Computed values

ωB97M-V//r2SCAN+rVV10 gives the reaction Ga(C2H5)* + F* + Zn(C2H5)2(g) → Ga(C2H5)2* + ZnF(C2H5)(g) at the added Ga atom (originally bonded to 6 F) on GaF3(01-12) with one added GaF3 unit (2.01 nm² surface cell) (remark: not checked against measurements) a reaction energy of the ligand's uptake of -0.05 eV. ωB97M-V//r2SCAN+rVV10 gives the reaction Zr* + 4 F* + 2 HBr(g) → Zr vacancy + ZrF2Br2(g) + 2 HF(g) at a top Zr atom (originally bonded to 6 F; already out on the surface, 6.4 Å from its lattice site) on fluorinated (-111)-oriented slab of monoclinic ZrO2 with 18.0 × 10¹⁴ fluorine atoms per cm² (restructured surface, 1.33 nm² supercell) (remark: r2SCAN+rVV10 missed its lab check on which materials etch; the surface has many rebuilt forms, and lower ones may exist; the surface is metastable, as it has a lower form) an overall reaction energy per atom removed of 2.96 eV. r2SCAN+rVV10 with spin–orbit coupling gives Y-for-B substitution in a suspended h-BN monolayer (remark: the electrons may not be bound; the conduction band edge is a weakly bound state; such values missed their lab check) a transition level below conduction band (0/-1) of 1.01 eV. r2SCAN molecular dynamics predicts that the recoil ejection of MoH from the surface of surface obtained by adding 1.2 H atoms per nm² to bare Mo(110) (MoH incl. shared ligands, outward surface-normal recoil of 7.852 eV (one trajectory), 10 Mo-Mo and 2 H-Mo surface bonds, Mo 1.11 Å below the top atom, 0.84 nm² cell, 0 K) has an angle of its flight from the normal (as the Mo comes clear) of 7 degrees, a kinetic energy of its lateral motion (as the Mo comes clear) of 0.00 eV, a kinetic energy of the slab (as the Mo comes clear) of 0.19 eV and a largest displacement in the slab (as the Mo comes clear) of 0.50 Å. rev-vdW-DF2 predicts that a lone Mn adatom on an octahedrally coordinated (1T) SnS2 monolayer (remark: the same calculation in r2SCAN+rVV10 missed its lab check on barriers; a closer site of lower spin may have been missed) has a hopping diffusion barrier in the easiest direction of 1.068 eV. r2SCAN molecular dynamics predicts that the recoil ejection of Ga from the surface of amorphous InGaZnO4 bearing OH, in a rearranged configuration (Ga sitting 1.74 Å below the top atom, 4-fold coordinated to substrate O, kicked straight out along the normal, lateral cell area 1.16 nm², 0 K) (remark: not checked against measurements; a learned potential made the glass) has a threshold recoil energy of 16.0 eV and a ratio of the threshold recoil energy to the frozen-atom removal energy of 1.39. HSE06 on r2SCAN geometries predicts that an O atom (bonded to 3 Ga; 3.59 Å from the defect) at interstitial H (charge +1; as a hydroxyl; nearest metals Ga at 2.3 Å, Zn at 2.6 Å, Zn at 2.6 Å, Ga at 3.0 Å and Zn at 3.3 Å) in amorphous Ga-Zn mixed oxide with a molar Ga-to-Zn ratio of 2:1 (remark: such values missed their lab check; a learned potential made the glass) has a quadrupole coupling C_Q of ¹⁷O of 5.32 MHz. r2SCAN+rVV10//rev-vdW-DF2 gives the loss of one H atom from adsorbed RuH2(PF3)4 to the Ru(0001) surface, leaving RuH(PF3)4* and H*, at an oxygen precoverage of 7.5 atoms per nm² (surface cell area 1.59 nm²) (remark: the same calculation in rev-vdW-DF2 missed its lab check on clean surfaces' barriers; an adsorbed state may be short-lived; it may split as it lands) an activation barrier from the adsorbed reactant of 0.55 eV. r2SCAN+rVV10 predicts that a single adsorbed Al atom on Al(111) surface-alloyed with Ir to 25% of the top layer (remark: a lower site may have been missed; the adatom is metastable, as it's lower once it enters or rearranges the surface; the added element's arrangement is assumed) has an energy change on exchange with a surface atom of -2.437 eV. TASK gives O vacancy in the vicinity of the a-SiO2/a-La2O3 interface (4.0 Å from interface 2 in a-La2O3, coordinated by 4 La) (remark: one site in one model; a metastable level in HSE06; the glass itself may hold the carrier; not converged with the cell's size; the same calculation in HSE06 missed its lab check) a transition level above valence band of amorphous La2O3 (+1/0) of 3.90 eV. r2SCAN+rVV10 gives a rutile TiO2 supercell (12 formula units) with 4 Zn and 8 Ta substituting for Ti atoms (most stable of the configurations tested, unstressed P42/mnm structure) (remark: not checked against measurements) a share of O in the valence band edge of 1, a share of Ta in the conduction band edge of 0.72, a share of Zn in the conduction band edge of 0.17 and a share of O in the conduction band edge of 0.11. harmonic transition-state theory on rev-vdW-DF2 gives the reaction Rh(EtCp)(CO)2* → Rh(CO)2* + (EtCp)* on Rh(111) precovered with 7.6 CO per nm² (surface cell area 1.57 nm²) (remark: this method missed its lab check on clean surfaces' barriers; only an estimate, as no saddle converged; may be too fast, as any rise to the separated fragments isn't counted) a log10 of the forward rate constant in s⁻¹ (200 °C) of -15.9, a log10 of the forward rate constant in s⁻¹ (300 °C) of -10.5 and a log10 of the forward rate constant in s⁻¹ (400 °C) of -6.7. HSE06 gives Pt on Sc's site in cubic Sc2O3 (Ia-3) (on the 24d site with 6 O neighbours at a mean 2.12 Å) (remark: a charge may not be stable) a zero phonon line (hole capture at charge -1) of 2.86 eV, a relaxation energy (hole capture at charge -1) of 1.16 eV, a mean phonon energy (hole capture at charge -1) of 49 meV, a lower bound on the Huang Rhys factor (hole capture at charge -1) of 23.8, a classical barrier to nonradiative capture (hole capture at charge -1) of 0.63 eV and an emission peak if radiative (hole capture at charge -1) of 1.71 eV. r2SCAN predicts that a titanium-site vacancy (VTi) in anatase (TiO2) (total magnetization (μB): 2 for q = 0, 1 for q = -1, metastable minimum for q = 0) (remark: one charge is never the lowest (negative U); one vibration describes it poorly; such values missed their lab check) has an effective phonon energy (charge 0, along the 0/-1 configuration coordinate) of 17 meV, a Huang Rhys factor (charge -1, from the geometry of charge 0) of 67 and an effective phonon energy (charge -1, along the 0/-1 configuration coordinate) of 24 meV. binary-encounter-Bethe (BEB) theory on G0W0 levels//ωB97X-D3(BJ) predicts that gaseous YEt2(NH2) (name: amidodiethylyttrium) (remark: not checked against measurements) has a total electron-impact ionization cross section at 50 eV of 20.6 Å², a total electron-impact ionization cross section at 70 eV of 21.3 Å², a total electron-impact ionization cross section at 100 eV of 20.4 Å², a total electron-impact ionization cross section at 200 eV of 15.9 Å², a total electron-impact ionization cross section at 500 eV of 9.16 Å² and a total electron-impact ionization cross section at 1000 eV of 5.51 Å². LAK on r2SCAN geometries gives an O atom (bonded to 1 In and 2 Ga; 2.73 Å from the defect) at interstitial H (charge +1; as a hydroxyl; nearest metals Ga at 2.3 Å, In at 2.5 Å, In at 2.5 Å, Ga at 2.6 Å and Ga at 2.8 Å) in amorphous indium gallium zinc oxide with an atomic ratio of In:Ga:Zn = 1:4:1 (remark: such values missed their lab check; a learned potential made the glass) a quadrupole coupling C_Q of ¹⁷O of 6.25 MHz. rev-vdW-DF2 on r2SCAN+rVV10 geometries gives the reaction La-O + H2O → La-OH + H-O of one molecule with one La-O bond in vitreous La2Hf2O7 (reacting bond 2.5 Å, picked for a low product, attacked La CN(O) = 7, leaving O CN = 2 Hf + 1 La, angles to the bond 105°/108°) (remark: not checked against measurements; a learned potential made the glass; other bonds change too; the search is unsure in glasses with a metal; the energy may include a settling of the glass) an energy of the molecule beside the bond before it reacts (relative to the free gas and the empty glass) of -0.11 eV. r2SCAN+rVV10 gives the reaction Na-O + NH3 → Na-NH2 + H-O of one molecule with one Na-O bond in vitreous Na2Si2O5 (attack at Na in 5-fold O coordination, breaking a typical 2.24 Å bond to O, which has 1 Si and 3 Na nearest neighbors and bond angles of 86°, 116° and 120° with that bond) (remark: this method missed its lab check on reaction energies; a learned potential made the glass; other bonds change too; the search is unsure in glasses with a metal; the attacked bond doesn't fully break; includes a lasting rearrangement of the glass) a free energy of reaction (each gas at 1 bar, 25 °C) of 1.72 eV, a free energy of reaction (each gas at 1 bar, 400 °C) of 2.34 eV and a free energy of reaction (each gas at 1 bar, 900 °C) of 3.12 eV. HSE06 gives an O vacancy holding one H (charge 0; as H on metal; the missing O was bonded to 4 In; nearest metals In at 2.4 Å, In at 2.5 Å, In at 2.5 Å, In at 2.5 Å and In at 2.6 Å) in amorphous-phase In2O3 (remark: not checked against measurements; a learned potential made the glass; it may ionize in a larger cell) an energy relative to the mean of the two neighbouring charge states (positive if this form is never stable) of 1.38 eV. r2SCAN predicts that a free-standing 1.14 nm thick (111) film of TaN (Fm-3m, No. 225) (9 atomic layers, symmetric Ta termination) has a relaxed interlayer spacing (layers 1 and 2 from the top) of 1.172 Å, a relaxed interlayer spacing (layers 2 and 3 from the top) of 1.222 Å and a relaxed interlayer spacing (layers 3 and 4 from the top) of 1.281 Å. r2SCAN predicts that Cr on Ti's site in TiSi (Pnma) (remark: not checked against measurements) has a solution energy (against bulk Cr and bulk Ti) of 1.87 eV. r2SCAN on r2SCAN+rVV10 geometries gives a surface O atom (bonded to Al, and to B of the adsorbate; 0.1 Å below the adsorbate-free surface's top heavy atom) beside intact adsorbed BCl3 on AlN(10-10) with one OH adsorbed at each top-layer Al site and one H at each top-layer N site (adsorbed at an areal density of 1.08/nm²) (remark: the surface is metastable, as it has a lower form; a bond of the surface opens) a Bader charge of O (ground state) of -1.64 e and a Bader charge of O (with the core hole, counting its charge) of -0.94 e. PBEsol predicts that diffusion of the substitutional Cl–Ir-vacancy pair along the Σ3 (112)[1-10] STGB of CsCl-type IrAl (remark: not checked against measurements; a path might leave an antisite behind; a lower path may exist) has a migration barrier (along [11-1]) of 5.55 eV, a migration barrier in the easiest direction minus the bulk's of 0.25 eV and a migration barrier in the easiest direction minus the bulk's, plus the segregation energy of -1.25 eV. r2SCAN+rVV10 predicts that the band of the antisymmetric Si-N stretch of NH bonded to two Si (one mode per cell) at the reacting site after the step N-H* + SiPh(OMe)3 → N-SiPh(OMe)2* + MeOH on (0001)-oriented β-Si3N4 with 6.0 NH2 and 6.0 NH surface species per nm² (cell area 1.5 nm²) (remark: the product may have lower forms) has a mean length of the stretching bonds of 1.709 Å and a Cartesian force constant between the bond's two atoms (along the bond) of 20.7 eV/Å².